DFT results

AlGa$_{6}$As$_{7}$ in R3 was studied in DFT-r2SCAN, where its shear modulus μ equals 47 GPa and its elastic modulus equals 117 GPa.
Within DFT-r2SCAN, AlBeAsTe in R3m is found to have a shear modulus μ of 43 GPa and an elastic modulus of 106 GPa.
Within DFT-PBEsol, TiFe2GaC2 in P63/mmc is found to have a shear modulus μ of 76 GPa and an elastic modulus of 204 GPa.
Within DFT-r2SCAN, BiYO$_{4}$ in P2$_{1}$/c is found to have a shear modulus μ of 63 GPa and an elastic modulus of 165 GPa.
AlMn$_{2}$MoTi$_{2}$C$_{4}$ in P-6m2 was studied in DFT-r2SCAN, where its shear modulus μ equals 144 GPa and its elastic modulus equals 356 GPa.
La2YSe in P4/nmm was studied in DFT-r2SCAN, where its shear modulus μ equals 26.5 GPa and its elastic modulus equals 65 GPa.
Ca2Fe3RuSi4 in P1 was studied in DFT-r2SCAN, where its shear modulus μ equals 65 GPa and its elastic modulus equals 162 GPa.
Sn$_{2}$Ru$_{4}$TaLu in I4$_{1}$/amd was studied in DFT-r2SCAN, where its shear modulus μ equals 115 GPa and its elastic modulus equals 292 GPa.
chalcopyrite copper gallium disulfide was studied in DFT-r2SCAN, where its shear modulus μ equals 39 GPa and its elastic modulus equals 103 GPa.
FeCuO$_{3}$ in P6$_{3}$/mmc was studied in r²SCAN+U, where its shear modulus μ equals 63 GPa and its elastic modulus equals 169 GPa.
Within DFT-r2SCAN, Al$_{4}$Cr$_{4}$V$_{3}$Nb in P4mm is found to have a shear modulus μ of 92 GPa and an elastic modulus of 221 GPa.
Within r²SCAN+rVV10, BeLi$_{2}$GeO$_{4}$ in C222$_{1}$ is found to have a shear modulus μ of 58 GPa and an elastic modulus of 147 GPa.